DFT results

## zinc cyanamide (110)/copper gallium sulfide (101)
r2SCAN+rVV10 results
work of separation: 1.18 J/m²
shortest distance across: 1.99 Å
interface dipole: -0.485 eV

## sodium bromide (110)/Ba2ZrS4(001)
r2SCAN+rVV10 results
work of separation: 0.399 J/m²
shortest distance across: 2.75 Å
interface dipole: 0.0802 eV

## indium oxyfluoride (101)/ZrCoBi(110)
r2SCAN+rVV10 results
work of separation: 2.25 J/m²
shortest distance across: 1.98 Å
interface dipole: 1.15 eV

## P63/mmc WB2(0001) on Pa-3 RuTe2(111)
r2SCAN+rVV10 results
remark: this method failed a lab check: work of separation
work of separation: 3.02 J/m²

## VNi3(112)/gold(111)
r2SCAN+rVV10 results
work of separation: 3.35 J/m²
shortest distance across: 2.48 Å
contact potential: -0.164 eV

## Y3TaO7(110)/ceria(111)
r2SCAN+rVV10 results
work of separation: 2.31 J/m²
shortest distance across: 2.18 Å
interface dipole: -0.524 eV

## chromium(110) bonded to sodium oxide (111)
r2SCAN+rVV10 results
remark: this method failed a lab check: a work of adhesion's change between two substrates
work of separation: 0.540 J/m²
work of adhesion (at most twice the metal's surface energy): 0.543 J/m²
contact angle: 146 degrees

## aluminum(100)/titanium nitride (100)
r2SCAN+rVV10 results
work of separation: 1.33 J/m²
shortest distance across: 2.02 Å
contact potential: 1.58 eV

## La2Pd2O5(111)/germanium selenide (100)
r2SCAN+rVV10 results
work of separation: 1.53 J/m²
shortest distance across: 1.75 Å
interface dipole: -0.805 eV

## NbPd3(001)/palladium(100)
r2SCAN+rVV10 results
work of separation: 5.93 J/m²
shortest distance across: 2.71 Å
contact potential: -0.387 eV

## ZrIr3(110)/aluminum phosphide (110)
r2SCAN+rVV10 results
remark: this method failed a lab check: work of separation
work of separation: 4.01 J/m²

## molybdenum(110) bonded to dimolybdenum carbide (111)
r2SCAN+rVV10 results
work of separation: 4.38 J/m²
work of adhesion (at most twice the metal's surface energy): 4.38 J/m²
contact angle: 72.6 degrees
spacing: 1.69 Å